Simulation summary

Task: estimate the PBE result for cubic titanium(001) surface (Fm-3m, cubic) (16.2 Å thick) (remark: doubtful: it includes the strain energy of another functional's geometry).
Answer: specific surface energy 1.59 J m-2
In experiments on Ti (phase not stated), the mean surface energy is 1.69 J/m² (at melting point).

Q: What does r²SCAN+SOC give for the (010) surface of TiTaSi4 (Amm2) (5.3 Å film) (remark: doubtful: it includes the strain energy of another functional's geometry)?
A: The specific surface energy is 2.04 J m-2.

Q: What does PBE give for the (001) face of milotaite (PdSbSe) (6.3 Å thick) (remark: doubtful: it includes the strain energy of another functional's geometry)?
A: The specific surface energy is 0.49 J m-2.

Task: estimate the r2SCAN result for rhombohedral Cu4NaSb2(11-20) surface (R-3m, rhombohedral) (6.4 Å thick) (remark: doubtful: it includes the strain energy of another functional's geometry).
Answer: specific surface energy 0.70 J m-2

Q: What does PBEsol give for monoclinic In2Cd(001) surface (C2/m, monoclinic) (7.6 Å thick)?
A: The specific surface energy is 0.44 J m-2.

Task: estimate the SevenNet-0 (machine-learned potential) result for the (11-20) surface of L11 CoPt (R-3m) (8.0 Å film).
Answer: specific surface energy 2.02 J m-2

Q: What does WC give for tetragonal WGeSi(100) surface (I4mm, tetragonal) (6.6 Å thick) (remark: doubtful: it includes the strain energy of another functional's geometry)?
A: The specific surface energy is 2.58 J m-2.

Task: estimate the LDA result for theta-alumina(100) surface (11.6 Å thick) (remark: doubtful: it includes the strain energy of another functional's geometry).
Answer: specific surface energy 1.18 J m-2
Measurements on Al2O3 (phase not stated) find a mean surface energy of 0.905 J/m² (polycrystal).